Calculated properties

With DFT-PBEsol, we obtain for BaSrH3I in C2/m (remark: doubtful) an electron effective mass of 0.45 m₀.
With PBEsol+DMFT, we obtain for PdAg in C2/m a calculated bandgap of 0.00 eV.
Calculations on HgZn3SeTe3 in R3m (on the lattice of HgZn3STe3) with DFT-PBEsol (remark: without LO-TO splitting) yield a highest Γ-point phonon frequency of 224 1/cm.
With DD-RSH-CAM, we obtain for lanthanum oxytelluride (La2O2Te) in I4/mmm (+1.5% uniaxial strain along [110]) a calculated bandgap of 2.88 eV.
With DFT-PBEsol, we obtain for MgCd2HgS4 in Pm (+2.4% uniaxial strain along [001], other dimensions held) (remark: without LO-TO splitting) a highest Γ-point phonon frequency of 318 1/cm.
Calculations on Hf3TiCN3 in Pmm2 with DFT-PBEsol yield a density ρ of 11.88 g/cm^3, a ⟨dNN⟩ of 2.205 angstrom, an a of 3.159 angstrom, a b of 4.471 angstrom, a lattice constant c of 6.311 angstrom and an average Ti-site bond length (6 nearest neighbors) of 2.216 angstrom.
Calculations on AuIn in I41/amd with r²SCAN-L yield a volume of 21.1 Å^3/atom.
With TM, we obtain for SrCaAg2P2 in P-3m1 a volume of 21.4 Å^3/atom.
Calculations on titanium monoxide (TiO) in P-6m2 with DFT-r2SCAN yield an average DOS within approximately ±0.4 eV of the Fermi level of 0.071 states/eV per atom.
Calculations on Nb2Pt3Zn in P4/mmm with AM05 yield an average DOS within approximately ±0.4 eV of the Fermi level of 0.485 states/eV per atom.
Calculations on ScTiMo4 in F-43m with DFT-HSE06 yield a lowest ω_opt(Γ) (< 0 if imaginary) of 182.3 1/cm.
Calculations on B2 NiMn in Pm-3m (+1.5% uniaxial strain along [111]) with DFT-PBEsol yield an average DOS within approximately ±0.2 eV of the Fermi level of 0.787 states/eV per atom, a Fermi velocity averaged over the Fermi surface of 3.235 10⁵ m/s, a spin polarization near EF of -64.88 %, a maximum local spin moment of 3.434 Bohr magnetons, a strain energy Es of 2.294 meV atom⁻¹ and a uniaxial stress (+ tensile, − compressive) of 4.057 GPa.
Calculations on NbRuSi in P-6m2 (+1% biaxial strain in the (10-10) plane) with LDA (VWN) yield an average DOS within approximately ±0.2 eV of the Fermi level of 0.540 states/eV per atom and a Fermi velocity averaged over the Fermi surface of 5.209 10⁵ m/s.
With vdW-DF-C09, we obtain for ordered MgS0.4Te0.6 in I-4m2 a volume of 29.0 Å^3/atom.
Calculations on LaYCuZn in P4mm with DFT-HSE06 yield a ΔHf of -0.27 eV atom⁻¹.
Calculations on WRh in P4/nmm with DFT (LDA) yield a lowest ω_opt(Γ) (< 0 if imaginary) of 89.84 1/cm.